DFT results

Crystal  Space group  Method  Density ρ [g/cm^3]  avg. NN distance rNN [Å]  Lattice parameter a [Å]  c lattice constant [Å]  Mean V-site bond distance (CN = 12) [Å]
V2FeNi3  P4/mmm, #123  GGA-PBEsol  8.260  2.480  2.480  10.91  2.524